{"formula": "Mg2Y3Sc", "sg": "P4/mmm", "case": "+3% uniaxial strain along [100]", "xc": "r2SCAN", "c [angstrom]": 11.93, "theoretical density [g/cm³]": 3.506, "average nearest-neighbor distance ⟨dNN⟩ [angstrom]": 3.324, "minimum first-shell distance around Y [angstrom]": 3.315, "longest Y–neighbour distance in the first coordination sphere [angstrom]": 4.070, "⟨ε⊥⟩ [%]": -1.161}